Computed values

Within RPBE//rev-vdW-DF2, the reaction AlH(CH3)2* → Al(CH3)2* + H* on Al/Rh-terminated RhAl(110) precovered with 15.8 Rh per nm² (1.01 nm² cell) (remark: a bond is so stretched that an adsorbate may be little more than its pieces; a pose with a barely broken bond is lower; an adsorbed state may be short-lived; it may split as it lands; the top lies below the separated reactants or products) is found to have an E$_{TS}$ − E$_{IS}$, with the adsorbed reactant as initial state of 0.04 eV.
polar orthorhombic (Pca21) Hf0.5Zr0.5O2 with La on 9.38% of the cation sites and V on 9.38% of the cation sites (stress-free, one quasi-random Hf13Zr13La3V3O64 cell) was studied in r²SCAN (remark: the polar phase is strongly distorted), where its mean static dielectric constant at fixed strain equals 35.2, its low-frequency dielectric constant along [100], the long axis, at constant strain equals 22.7, its constant-strain static dielectric constant, b-axis component equals 37.1 and its static dielectric constant along the polar c axis at fixed strain equals 45.9.